First-principles data

crystal	symmetry	system	functional	remark	result
SnZnO2	P4mm	at 6 GPa	DFT (LDA)	doubtful: it relaxed to a cell whose proportions differ from the given one's by over 8%	volume 13.5 Å^3/atom
tetragonal Nb5Ge3	-	-3% (110) biaxial strain	CHGNet 0.3.0 (machine-learned potential)	-	E_strain 14.44 meV atom⁻¹; average in-plane stress (tensile positive) -4.822 GPa
Pt3IrSi4	Pm	biaxially strained by +3% in the (001) plane, cell otherwise fixed	MACE-MPA-0 (machine-learned potential)	-	E_strain 32.95 meV atom⁻¹; average in-plane stress (tensile positive) 10.61 GPa
InAl2P3	P3m1	at 8 GPa	DFT-PBE	-	a-axis lattice constant 3.876 Å; lattice parameter c 9.526 Å; mass density 3.506 g/cm3; mean nearest-neighbour (NN) spacing 2.340 Å
ordered PbHf0.5Zr0.5O3	P4/mmm	at 12 GPa	DFT (LDA)	-	a-axis lattice constant 4.019 Å; lattice parameter c 8.040 Å; mass density 9.975 g/cm3; mean nearest-neighbour (NN) spacing 2.171 Å; smallest first-neighbour distance of zirconium 2.009 Å; first-shell Zr bond distance (max.) 2.022 Å
ordered Ba0.5Sr0.5HfO3	P4/mmm	-	DFT-PBEsol	-	arithmetic mean of the Voigt and Reuss shear moduli 106.3 GPa; Young's modulus (Voigt–Reuss–Hill average) 265.0 GPa; second-order elastic constant C11 360.1 GPa; second-order elastic constant C12 82.83 GPa; second-order elastic constant C13 80.59 GPa
ZrSiO4	Imm2	+1.2% [100]/[001] shear strain	DFT-PBE	-	mean nearest-neighbour (NN) spacing 1.713 Å; smallest first-neighbour distance of silicon 1.628 Å; first-shell Si bond distance (max.) 1.636 Å
YSc2InAs4	I4/mmm	-	PET-MAD-S 1.6 (machine-learned potential)	without LO-TO splitting	highest-frequency Γ mode without LO–TO splitting 232 cm^-1
Mo3CoPt2Si3	P3m1	-	PET-OMat-S (machine-learned potential)	-	arithmetic mean of the Voigt and Reuss shear moduli 37.08 GPa; Young's modulus (Voigt–Reuss–Hill average) 104.0 GPa; second-order elastic constant C11 225.3 GPa; second-order elastic constant C12 164.4 GPa; second-order elastic constant C13 138.1 GPa; second-order elastic constant C33 273.6 GPa
InGaMgO4	R3m	+3% (0001) biaxial strain	DFT-PBE	-	calculated band-gap energy 1.91 eV
ordered Sn0.2Si0.8C	Imm2	-0.5% (001) biaxial strain	DFT-PBEsol	-	volume 11.2 Å^3/atom
Rb3CrBr6	I4/mmm	at 8 GPa	LDA+U	-	net magnetization 0.30 Bohr magnetons per atom